HfNF2(ads) on HfN(100) with Hf/N termination by rev-vdW-DF2 -> nearest surface N distance from adsorbate Hf 2.09 Å, shortest Hf-Hf bond length at the adsorbate/surface interface 3.00 Å, nearest surface Hf distance from adsorbate F 2.22 Å, nearest surface Hf distance from adsorbate N 2.01 Å, length of the Hf–F bond in the adsorbed state 2.09 Å, length of the Hf–N bond in the adsorbed state 1.87 Å